First-principles data

Crystal  Space group  System  Functional  Remark  Result
cubic RbPbI3  Pm-3m  -  LDA  -  lowest optical phonon at the zone centre (negative if imaginary) -32.97 cm⁻¹
nickel monosilicide (NiSi)  Pmmn, #59  [010] axis strained uniaxially by +2.4%  MACE-MPA-0 (machine-learned potential)  doubtful: it relaxed to a cell whose proportions differ from the given one's by over 8%  energy relative to the unstrained cell 1.864 meV/atom; uniaxial stress, positive in tension 2.127 GPa